Simulation summary

crystal, space group, theory, result, lab value
KBi(NO3)Cl3, P21/c, r2SCAN shifted to the HSE06 gap with spin–orbit coupling, static index of refraction (electronic only) 1.88; optical dielectric constant 3.55; real part of the complex refractive index at 589 nm 1.94; birefringence in the long-wavelength limit 0.062; birefringence value (Δn) at λ = 589 nm 0.069; Abbe number Vd 21, -
YAg2BiS4, P2/m, r2SCAN shifted to the HSE06 gap, static index of refraction (electronic only) 3.11; optical dielectric constant 9.65; real part of the complex refractive index at 589 nm 3.62; birefringence in the long-wavelength limit 0.205; birefringence value (Δn) at λ = 589 nm 0.346; photon energy at which the direct absorption coefficient reaches 1 μm⁻¹ 2.35 eV, -
K₂EuTa₅O₁₅, "Pbam, orthorhombic", r2SCAN shifted to the HSE06 gap, static index of refraction (electronic only) 2.04; optical dielectric constant 4.18; real part of the complex refractive index at 589 nm 2.12; birefringence in the long-wavelength limit 0.036; birefringence value (Δn) at λ = 589 nm 0.055; photon energy at which the direct absorption coefficient reaches 1 μm⁻¹ 2.48 eV, -
KNiIrBr₆, "P312, trigonal", r2SCAN+U+rVV10 shifted to the HSE06 gap, static index of refraction (electronic only) 1.99; optical dielectric constant 3.97; real part of the complex refractive index at 589 nm 2.07; birefringence in the long-wavelength limit 0.086; birefringence value (Δn) at λ = 589 nm 0.113; Abbe number Vd 16, -
CuZn2WO6, P1, r2SCAN shifted to the HSE06 gap, static index of refraction (electronic only) 2.19; optical dielectric constant 4.81; real part of the complex refractive index at 589 nm 2.27; birefringence in the long-wavelength limit 0.189; birefringence value (Δn) at λ = 589 nm 0.222; Abbe number Vd 20, -
Na₃Nd₂HoSe₆, "C2/m, monoclinic", r2SCAN+rVV10 shifted to the HSE06 gap, static index of refraction (electronic only) 2.39; optical dielectric constant 5.69; real part of the complex refractive index at 589 nm 2.56; birefringence in the long-wavelength limit 0.138; birefringence value (Δn) at λ = 589 nm 0.188; photon energy at which the direct absorption coefficient reaches 1 μm⁻¹ 3.36 eV, -
Hg₃GeTe₂F₆, "C2/m, monoclinic", r2SCAN+rVV10 shifted to the HSE06 gap, static index of refraction (electronic only) 2.34; optical dielectric constant 5.48; real part of the complex refractive index at 589 nm 2.53; birefringence in the long-wavelength limit 0.267; birefringence value (Δn) at λ = 589 nm 0.338; Abbe number Vd 8.7, -
Na₃PdGa₃O₈, "R3̄m, rhombohedral", r2SCAN shifted to the HSE06 gap, static index of refraction (electronic only) 1.97; optical dielectric constant 3.88; real part of the complex refractive index at 589 nm 2.03; birefringence in the long-wavelength limit 0.182; birefringence value (Δn) at λ = 589 nm 0.209; Abbe number Vd 22, -
cobalt(IV) oxide, "C2/m, monoclinic", r2SCAN+U+rVV10 shifted to the HSE06 gap, static index of refraction (electronic only) 2.85; optical dielectric constant 8.15; real part of the complex refractive index at 589 nm 3.21; birefringence in the long-wavelength limit 0.689; birefringence value (Δn) at λ = 589 nm 0.868; photon energy at which the direct absorption coefficient reaches 1 μm⁻¹ 2.77 eV, -
CsNaSi₂O₅, "Pna2₁, orthorhombic", r2SCAN shifted to the HSE06 gap, static index of refraction (electronic only) 1.57; optical dielectric constant 2.45; real part of the complex refractive index at 589 nm 1.58; birefringence in the long-wavelength limit 0.004; birefringence value (Δn) at λ = 589 nm 0.004; Abbe number Vd 68, -
K2Fe(SO4)2·6H2O, P21/c, r2SCAN+U shifted to the HSE06 gap, static index of refraction (electronic only) 1.52; optical dielectric constant 2.31; real part of the complex refractive index at 589 nm 1.53; birefringence in the long-wavelength limit 0.014; birefringence value (Δn) at λ = 589 nm 0.014; Abbe number Vd 74, "refractive index = 1.476 (at 589 nm), size of the birefringence = 0.021 (monoclinic Tutton's salt, single crystal, at 589 nm)"
Ag₂MgPdF₆, "C2/m, monoclinic", r2SCAN shifted to the HSE06 gap, static index of refraction (electronic only) 1.76; optical dielectric constant 3.11; real part of the complex refractive index at 589 nm 1.81; birefringence in the long-wavelength limit 0.062; birefringence value (Δn) at λ = 589 nm 0.087; Abbe number Vd 17, -